Simulation summary

formula; case; method; remark; isotropic ⁵¹V hyperfine coupling a [MHz]; axial ⁵¹V hyperfine coupling b (A∥ = a + 2b) [MHz]
3C-CSi; vanadium-on-Si substitution, 3C polytype, charge 0, spin 1/2, about D2d symmetry, nucleus: V with 4 C at 1.96 Å, part of the defect and with the most spin; r2SCAN on HSE06 geometries; "transition-metal guests' couplings missed their lab check; the orbital term is left out, and may be large"; -13.1; -81.8